Calculated properties

formula  space group  case  functional  remark  result
tetragonal Ti₂CN  I4₁/amd  Si-on-N substitution, ordered alloy  PBEsol on r2SCAN geometries  not checked against measurements  Si impurity formation energy, referenced to bulk Si and N₂ 6.05 eV
non-crystalline In-Ga oxide of metal composition In:Ga = 3:1  -  O atom (bonded to 2 In and 2 Ga; 3.73 Å from the defect) at an O vacancy (charge +2; the missing O was bonded to 1 In and 2 Ga; nearest metals Ga at 2.1 Å, In at 2.3 Å, Ga at 2.8 Å, In at 3.4 Å and Ga at 3.4 Å)  LAK on r2SCAN geometries  such values missed their lab check; a learned potential made the glass; includes a lasting rearrangement of the glass; the sign means little, as η is near 1  ¹⁷O quadrupolar coupling constant C_Q -2.01 MHz